Computed values

[PBEsol + non-self-consistent spin-orbit coupling on rescaled r2SCAN geometries] Ir (iridium) [Fm-3m], suspended (111)-oriented film, 1.78 nm in thickness,, 8 atomic layers thick, top surface covered by an ordered nitrogen overlayer at 7.8 atoms nm⁻², T = 300 K, current ∥ [10-1] (remark: not checked against measurements): width-normalised ballistic conductance for a chemical potential shift of -0.2 eV = 30.4 G₀/nm, width-normalised ballistic conductance for a chemical potential shift of -0.1 eV = 31.1 G₀/nm, width-normalised ballistic conductance for a chemical potential shift of +0.1 eV = 30.0 G₀/nm, width-normalised ballistic conductance for a chemical potential shift of +0.2 eV = 29.9 G₀/nm
[PBEsol on rescaled r2SCAN geometries] WC [P-6m2], free-standing 0.99 nm thick (0001) film, 7 atomic layers, both faces W-terminated, 300 K, current along [1-100] (remark: not checked against measurements): ballistic Landauer conductance per width = 6.63 G₀/nm, area-specific ballistic conductance G_bal/A = 0.519 ×10¹⁵ S/m², bulk-normalized ballistic conductance per area = 1.71, electrical conductivity normalized to the bulk value for the same constant relaxation time = 1.73
[r2SCAN] Cu (copper) [Fm-3m], suspended (111)-oriented film, 1.24 nm in thickness,, 6 atomic layers thick, top surface covered by an ordered oxygen overlayer at 9 atoms nm⁻², T = 300 K, current ∥ [1-21] (remark: not checked against measurements; magnetic here, unlike the bulk, perhaps spuriously; functionals differ widely on its moments): width-normalised ballistic conductance for a chemical potential shift of -0.2 eV = 12.7 G₀/nm, width-normalised ballistic conductance for a chemical potential shift of -0.1 eV = 13.4 G₀/nm, width-normalised ballistic conductance for a chemical potential shift of +0.1 eV = 12.7 G₀/nm, width-normalised ballistic conductance for a chemical potential shift of +0.2 eV = 13.3 G₀/nm
[r2SCAN] MoP [P-6m2], free-standing 1.75 nm thick (0001) film, 11 atomic layers, both faces Mo-terminated, 300 K, current along [1-100] (remark: not checked against measurements): width-normalised ballistic conductance for a chemical potential shift of -0.2 eV = 14.3 G₀/nm, width-normalised ballistic conductance for a chemical potential shift of -0.1 eV = 12.9 G₀/nm, width-normalised ballistic conductance for a chemical potential shift of +0.1 eV = 11.8 G₀/nm, width-normalised ballistic conductance for a chemical potential shift of +0.2 eV = 12.3 G₀/nm
[RPBE on rescaled r2SCAN geometries] Os [P63/mmc], free-standing 1.19 nm thick (10-10) film, 10 atomic layers, both faces Os-terminated and cut 0.79 Å above the next layer, 300 K, current along [0001] (remark: not checked against measurements; functionals differ widely on its moments): ballistic Landauer conductance per width = 16.0 G₀/nm, area-specific ballistic conductance G_bal/A = 1.03 ×10¹⁵ S/m², bulk-normalized ballistic conductance per area = 0.731, electrical conductivity normalized to the bulk value for the same constant relaxation time = 0.433, percentage of ballistic conductance carried by majority-spin electrons = 52 %
[RPBE on rescaled r2SCAN geometries] TiSi2 (titanium disilicide) [Cmcm], suspended (001)-oriented film, 0.53 nm in thickness,, 3 monolayers, 300 K, transport along [100] (remark: not checked against measurements): width-normalised ballistic conductance for a chemical potential shift of -0.2 eV = 5.55 G₀/nm, width-normalised ballistic conductance for a chemical potential shift of -0.1 eV = 5.72 G₀/nm, width-normalised ballistic conductance for a chemical potential shift of +0.1 eV = 5.84 G₀/nm, width-normalised ballistic conductance for a chemical potential shift of +0.2 eV = 5.85 G₀/nm
[PBEsol on rescaled r2SCAN geometries] TaN [P-6m2], free-standing 1.3 nm thick (0001) film, 9 atomic layers, both faces Ta-terminated, 300 K, current along [11-20] (remark: not checked against measurements; functionals differ widely on its moments): ballistic Landauer conductance per width = 8.59 G₀/nm, area-specific ballistic conductance G_bal/A = 0.515 ×10¹⁵ S/m², bulk-normalized ballistic conductance per area = 11.1, electrical conductivity normalized to the bulk value for the same constant relaxation time = 10.3
[RPBE on rescaled r2SCAN geometries] CoSi2 (cobalt disilicide) [Fm-3m], suspended (100)-oriented film, 1.24 nm in thickness,, thickness 9 atomic layers, two Si-terminated surfaces, T = 300 K, I ∥ [011] (remark: not checked against measurements): ballistic Landauer conductance per width = 13.8 G₀/nm, area-specific ballistic conductance G_bal/A = 0.853 ×10¹⁵ S/m², bulk-normalized ballistic conductance per area = 1.09, electrical conductivity normalized to the bulk value for the same constant relaxation time = 0.943
[PBEsol + non-self-consistent spin-orbit coupling on rescaled r2SCAN geometries] Ru2Si [Pnma], suspended (001)-oriented film, 0.99 nm in thickness,, 16-atomic-layer slab, both surfaces Si-terminated, unrelaxed spacing of 0.24 Å to the subsurface Ru layer, T = 300 K, transport along [100] (remark: not checked against measurements): ballistic Landauer conductance per width = 4.90 G₀/nm, area-specific ballistic conductance G_bal/A = 0.387 ×10¹⁵ S/m², bulk-normalized ballistic conductance per area = 0.788, electrical conductivity normalized to the bulk value for the same constant relaxation time = 0.573
[PBEsol + non-self-consistent spin-orbit coupling on rescaled r2SCAN geometries] RhAl [Pm-3m], free-standing 1.8 nm thick (111) film, 21 atomic layers, both faces Al-terminated, 300 K, current along [10-1] (remark: not checked against measurements): ballistic Landauer conductance per width = 10.6 G₀/nm, area-specific ballistic conductance G_bal/A = 0.455 ×10¹⁵ S/m², bulk-normalized ballistic conductance per area = 1.08, electrical conductivity normalized to the bulk value for the same constant relaxation time = 0.792
[RPBE on rescaled r2SCAN geometries] MoSi2 [I4/mmm], free-standing 1.17 nm thick (001) film, 9 atomic layers, both faces Si-terminated and cut 1.29 Å above the next Mo layer, 300 K, current along [010] (remark: not checked against measurements): ballistic Landauer conductance per width = 3.63 G₀/nm, area-specific ballistic conductance G_bal/A = 0.238 ×10¹⁵ S/m², bulk-normalized ballistic conductance per area = 2.13, electrical conductivity normalized to the bulk value for the same constant relaxation time = 1.86
[PBEsol + non-self-consistent spin-orbit coupling on rescaled r2SCAN geometries] Ta (tantalum) [Im-3m], suspended (110)-oriented film, 1.87 nm in thickness,, 8 monolayers, 300 K, transport along [001] (remark: not checked against measurements): width-normalised ballistic conductance for a chemical potential shift of -0.2 eV = 42.5 G₀/nm, width-normalised ballistic conductance for a chemical potential shift of -0.1 eV = 41.6 G₀/nm, width-normalised ballistic conductance for a chemical potential shift of +0.1 eV = 38.4 G₀/nm, width-normalised ballistic conductance for a chemical potential shift of +0.2 eV = 36.2 G₀/nm
[r2SCAN on rescaled PBEsol geometries] Co (cobalt) [P63/mmc], suspended (0001)-oriented film, 0.2 nm in thickness,, 1 atom thick, at 300 K, current in the [1-100] direction (remark: not checked against measurements): ballistic Landauer conductance per width = 6.13 G₀/nm, area-specific ballistic conductance G_bal/A = 2.38 ×10¹⁵ S/m², bulk-normalized ballistic conductance per area = 2.31, electrical conductivity normalized to the bulk value for the same constant relaxation time = 2.42, percentage of ballistic conductance carried by majority-spin electrons = 27 %
[r2SCAN] NiSi (nickel monosilicide) [Pnma], suspended (010)-oriented film, 1.17 nm in thickness,, 7 monolayers, 300 K, transport along [100] (remark: not checked against measurements): ballistic Landauer conductance per width = 9.00 G₀/nm, area-specific ballistic conductance G_bal/A = 0.597 ×10¹⁵ S/m², bulk-normalized ballistic conductance per area = 0.923, electrical conductivity normalized to the bulk value for the same constant relaxation time = 0.659
[r2SCAN] WSi2 (tungsten disilicide) [I4/mmm], suspended (110)-oriented film, 1.36 nm in thickness,, 6 monolayers, 300 K, transport along [1-10] (remark: not checked against measurements): width-normalised ballistic conductance for a chemical potential shift of -0.2 eV = 6.61 G₀/nm, width-normalised ballistic conductance for a chemical potential shift of -0.1 eV = 6.74 G₀/nm, width-normalised ballistic conductance for a chemical potential shift of +0.1 eV = 7.26 G₀/nm, width-normalised ballistic conductance for a chemical potential shift of +0.2 eV = 7.26 G₀/nm
[RPBE on rescaled r2SCAN geometries] NiAl [Pm-3m], free-standing 1.82 nm thick (110) film, 9 atomic layers, with 8.6 H atoms/nm² adsorbed in an ordered layer on the top face, 300 K, current along [1-10] (remark: not checked against measurements): width-normalised ballistic conductance for a chemical potential shift of -0.2 eV = 16.3 G₀/nm, width-normalised ballistic conductance for a chemical potential shift of -0.1 eV = 16.3 G₀/nm, width-normalised ballistic conductance for a chemical potential shift of +0.1 eV = 17.0 G₀/nm, width-normalised ballistic conductance for a chemical potential shift of +0.2 eV = 17.5 G₀/nm